Calculated properties

Bi5SbSe9, two-dimensional crystal; DFT (PBE); me*: 0.12 mₑ
PbSc2TiO6 (R32), P = 6 GPa; r2SCAN+rVV10; me*: 1.91 mₑ
ordered WS1.75Se0.25 (P3m1), -2% [11-20] uniaxial strain; GFN1-xTB (tight binding) (remark: doubtful: it relaxed to a cell whose proportions differ from the given one's by over 8%); me*: 1.10 mₑ
beta-quartz germanium oxide, P = 4 GPa; DFT (PBEsol); me*: 0.40 mₑ
Ge3HfO8 (P2/m); r2SCAN meta-GGA; me*: 0.31 mₑ
ordered CdS0.8Se0.2 (R3m), under biaxial strain of +0.8% in the (10-10) plane; PBE+D3; me*: 0.10 mₑ
aphthitalite (K1.5Na0.5SO4), under biaxial strain of -1.2% in the (10-10) plane; rSCAN; me*: 0.51 mₑ
GeSb2S4 (R3m), -0.5% [0001] uniaxial strain; rVV10 (remark: doubtful: the gap is so narrow that the bands may be inverted); me*: 1.23 mₑ
AgCu5I6 (Pm); GFN1-xTB (tight binding); me*: 0.19 mₑ
YGaInN3 (P3m1); DFT (PBE); me*: 0.15 mₑ
ordered W0.25Mo0.75S1.5Se0.5 (Cm), under biaxial strain of +4.5% in the (100) plane; PBE+D3(BJ) (remark: doubtful: the gap is so narrow that the bands may be inverted); me*: 0.61 mₑ
MgZnSSe (Pmm2); DFT (PBE); me*: 0.18 mₑ
Ga3B2N5 (I-4m2); LAK; me*: 0.33 mₑ
Al3P2As (Cc); optB86b-vdW (remark: doubtful); me*: 0.32 mₑ
cubic double perovskite Ba2BiSbO6, under biaxial strain of +1.2% in the (001) plane; r2SCAN meta-GGA; me*: 0.33 mₑ
ordered Sn0.5Ge0.5Se0.25Te0.75 (Cm); PW91 (remark: doubtful: the gap is so narrow that the bands may be inverted); me*: 0.21 mₑ
Au2SO4 (Fddd); DFT-LDA; me*: 0.83 mₑ
MnZnO3 (R32), under biaxial strain of +1.5% in the (0001) plane; DFT (PBEsol) (remark: doubtful); me*: 3.12 mₑ
aluminum orthophosphate (AlPO4) (P63mc), under biaxial strain of +1.2% in the (0001) plane; DFT (PBE); me*: 0.59 mₑ
Sc2AlN3 (C2/m); r2SCAN meta-GGA (remark: doubtful); me*: 0.33 mₑ
potassium tetrathiophosphate (K3PS4) (I-42m); DFT (PBEsol); me*: 0.49 mₑ
In5Cl9 (R-3c); revTPSS; me*: 0.55 mₑ
magnesium monoxide (MgO) (Fm-3m), +2% [111] uniaxial strain; PBEsol+D3; me*: 0.32 mₑ
Al6P5As (Cm); WC (remark: doubtful); me*: 0.20 mₑ